DFT results

At the r2SCAN level, MoOs3Si4 (space group R3) shows a crystallographic density Dx of 11.97 g cm⁻³, an energy relative to the most stable decomposition products of 49 meV per atom, a cohesive energy (E_coh) of 6.40 eV/atom and an electronic density of states at the Fermi level N(EF) of 0.57 per eV per atom.
According to r2SCAN, BiGaO2 (space group I-4m2) has a crystallographic density Dx of 7.66 g cm⁻³, a cohesive energy (E_coh) of 4.14 eV/atom and an electronic density of states at the Fermi level N(EF) of 0.116 per eV per atom.
According to r2SCAN+U, Cu5V2O8 (space group P-1) has a crystallographic density Dx of 4.75 g cm⁻³ and an energy relative to the most stable decomposition products of 17 meV per atom.
At the r2SCAN+rVV10 level, (B3P4H16)(BF4) (space group P21/m) shows a crystallographic density Dx of 1.48 g cm⁻³, an energy relative to the most stable decomposition products of 3 meV per atom and a cohesive energy (E_coh) of 3.56 eV/atom.
At the r2SCAN level, Ca2InGa2GeSi2O12F (space group P21/m) shows a crystallographic density Dx of 4.49 g cm⁻³, an energy relative to the most stable decomposition products of 27 meV per atom and a cohesive energy (E_coh) of 5.54 eV/atom.
According to r2SCAN+D4, HfNbBi2 (space group P4mm) has a crystallographic density Dx of 10.94 g cm⁻³, an energy relative to the most stable decomposition products of -12 meV per atom and an electronic density of states at the Fermi level N(EF) of 0.32 per eV per atom.
At the r2SCAN level, LiCaAsO4 (space group P31c) shows a crystallographic density Dx of 3.49 g cm⁻³, an energy relative to the most stable decomposition products of 5 meV per atom and a cohesive energy (E_coh) of 4.89 eV/atom.
At the r2SCAN level, Cu3Si2 (space group R-3m) shows a crystallographic density Dx of 6.72 g cm⁻³, an energy relative to the most stable decomposition products of 187 meV per atom, a cohesive energy (E_coh) of 4.08 eV/atom and an electronic density of states at the Fermi level N(EF) of 0.26 per eV per atom.
At the r2SCAN level, Zn4BeO5 (space group P21) shows a crystallographic density Dx of 5.50 g cm⁻³, an energy relative to the most stable decomposition products of 20 meV per atom and a cohesive energy (E_coh) of 4.27 eV/atom.
According to r2SCAN, KBiO2 (space group C2/c) has a crystallographic density Dx of 6.08 g cm⁻³, an energy relative to the most stable decomposition products of -42 meV per atom and a cohesive energy (E_coh) of 3.70 eV/atom.
At the r2SCAN level, Be7SiN6 (space group P-3m1) shows a crystallographic density Dx of 2.85 g cm⁻³ and a cohesive energy (E_coh) of 5.49 eV/atom.
At the r2SCAN level, Rh2Te (space group I4/mmm) shows a crystallographic density Dx of 9.99 g cm⁻³, an energy relative to the most stable decomposition products of 96 meV per atom and an electronic density of states at the Fermi level N(EF) of 0.46 per eV per atom.
At the r2SCAN+rVV10 level, Cs2NaPt3RhTe6 (space group R-3m) shows a crystallographic density Dx of 7.34 g cm⁻³, an energy relative to the most stable decomposition products of -9 meV per atom and a cohesive energy (E_coh) of 3.96 eV/atom.
According to r2SCAN, Lu2PdC3 (space group P4/nmm) has a crystallographic density Dx of 9.42 g cm⁻³, an energy relative to the most stable decomposition products of 226 meV per atom, a cohesive energy (E_coh) of 6.26 eV/atom and an electronic density of states at the Fermi level N(EF) of 0.35 per eV per atom.
According to r2SCAN+rVV10, Mg2TeS (space group I-42d) has a crystallographic density Dx of 3.16 g cm⁻³, an energy relative to the most stable decomposition products of 55 meV per atom and a cohesive energy (E_coh) of 3.61 eV/atom.
According to r2SCAN, InGa3N4 (space group Cmc21) has a crystallographic density Dx of 6.38 g cm⁻³, an energy relative to the most stable decomposition products of 38 meV per atom and a cohesive energy (E_coh) of 4.21 eV/atom.
According to r2SCAN, SiB (space group P63/mmc) has a crystallographic density Dx of 3.13 g cm⁻³, an energy relative to the most stable decomposition products of 756 meV per atom, a cohesive energy (E_coh) of 4.70 eV/atom and an electronic density of states at the Fermi level N(EF) of 0.37 per eV per atom.
At the r2SCAN+rVV10 level, K2NaSbSeS3 (space group P21) shows a crystallographic density Dx of 3.06 g cm⁻³, an energy relative to the most stable decomposition products of 0 meV per atom and a cohesive energy (E_coh) of 3.24 eV/atom.
At the r2SCAN level, NiO2 (space group P2/m) shows a crystallographic density Dx of 5.58 g cm⁻³ and a cohesive energy (E_coh) of 4.28 eV/atom.
According to r2SCAN+rVV10, Ga7AlSb4As4 (space group P2) has a crystallographic density Dx of 5.32 g cm⁻³, an energy relative to the most stable decomposition products of 27 meV per atom and a cohesive energy (E_coh) of 3.34 eV/atom.
At the r2SCAN+rVV10 level, Cs3VTe3Se (space group Pnma) shows a crystallographic density Dx of 4.52 g cm⁻³, an energy relative to the most stable decomposition products of 19 meV per atom and a cohesive energy (E_coh) of 3.26 eV/atom.
At the r2SCAN level, WB6C6N6 (space group R-3) shows a crystallographic density Dx of 3.82 g cm⁻³, an energy relative to the most stable decomposition products of 372 meV per atom, a cohesive energy (E_coh) of 6.81 eV/atom and an electronic density of states at the Fermi level N(EF) of 0.11 per eV per atom.
According to r2SCAN, MnFeNi2B4 (space group Pmm2) has a crystallographic density Dx of 6.96 g cm⁻³, a cohesive energy (E_coh) of 5.55 eV/atom and an electronic density of states at the Fermi level N(EF) of 0.353 per eV per atom.
According to r2SCAN, Nd2MgSnO6 (space group P21/c) has a crystallographic density Dx of 6.92 g cm⁻³ and an energy relative to the most stable decomposition products of -5 meV per atom.
According to PBEsol, Mg2HfRh2Ag (space group P4/mmm) has a crystallographic density Dx of 9.07 g cm⁻³, an energy relative to the most stable decomposition products of 30 meV per atom and an electronic density of states at the Fermi level N(EF) of 0.36 per eV per atom.
At the r2SCAN level, Sm9Ga4 (space group I4/m) shows a crystallographic density Dx of 7.49 g cm⁻³, an energy relative to the most stable decomposition products of 1 meV per atom and an electronic density of states at the Fermi level N(EF) of 0.74 per eV per atom.
At the r2SCAN+U level, FeAuO2 (space group P63/mmc) shows a crystallographic density Dx of 9.46 g cm⁻³ and an energy relative to the most stable decomposition products of 23 meV per atom.
At the r2SCAN+rVV10 level, CaCd3O4 (space group Pm-3m) shows a crystallographic density Dx of 7.03 g cm⁻³, an energy relative to the most stable decomposition products of 1 meV per atom and a cohesive energy (E_coh) of 4.02 eV/atom.
According to r2SCAN, Na5Ca4(AsO4)4F (space group I-4) has a crystallographic density Dx of 3.59 g cm⁻³, an energy relative to the most stable decomposition products of 21 meV per atom and a cohesive energy (E_coh) of 4.71 eV/atom.
At the vdW-DF-cx level, Ca6LaN2 (space group P-3m1) shows a crystallographic density Dx of 2.56 g cm⁻³, an energy relative to the most stable decomposition products of 36 meV per atom and an electronic density of states at the Fermi level N(EF) of 0.62 per eV per atom.
At the r2SCAN+rVV10 level, Li2Sn2Te3 (space group R-3m) shows a crystallographic density Dx of 5.33 g cm⁻³, an energy relative to the most stable decomposition products of 43 meV per atom and a cohesive energy (E_coh) of 3.15 eV/atom.
At the r2SCAN level, ordered Ta0.5Nb0.5Ni3 (space group Pmm2) shows a crystallographic density Dx of 10.82 g cm⁻³, an energy relative to the most stable decomposition products of 2 meV per atom, a cohesive energy (E_coh) of 5.60 eV/atom and an electronic density of states at the Fermi level N(EF) of 0.61 per eV per atom.